According to r2SCAN, InGaZnO4 in the R3m structure with 11.1% V occupancy of the In positions (dopant density 1.4×10²¹ cm⁻³) (layered Ga/Zn ordering, periodically repeated neutral impurities of Cs symmetry, r2SCAN lattice of the pure host crystal, spin-orbit coupling not included) (remark: not checked against measurements; another form is close in energy, and other methods may prefer it; the relaxation didn't fully converge) has a vanadium character of the conduction band edge of 2.6 % and an exchange splitting of the conduction band minimum (minority minus majority spin) of 0.001 eV.